How well do first-principles methods describe face-centered cubic Pt?

Lattice constant a. Calculations give 3.978 Å with optB88-vdW, 3.93 Å with r2SCAN+D4, 4.018 Å with rVV10, 3.968 Å with PBE, 3.936 Å with PBE0, 4.009 Å with B3LYP, 3.934 Å with HSE06, 3.917 Å with PBEsol, 3.889 Å with LDA, 3.95 Å with rev-vdW-DF2, 3.906 Å with revPBE+D3, 3.943 Å with r²SCAN, 4.014 Å with LAK and 3.915 Å with revTPSS. Measurements give 3.92 Å (cubic).